At the CCSD(T)//ωB97X-D3(BJ) level, the gas-phase dissociative electron attachment e⁻ + InMe(NH3) → In(NH3) + CH3⁻ (remark: not checked against measurements) shows a thermodynamic threshold (T = 0 K) of 2.22 eV.
According to PBE0-D3(BJ), the gas-phase reaction SiH2(NEt2)2 + HF → SiHF(NEt2)2 + H2 has a reaction enthalpy change, ΔH_rxn (298 K) of -139.4 kJ/mol and a reaction entropy at a temperature of 298 K and a pressure of 1 bar of -31 J/(mol K).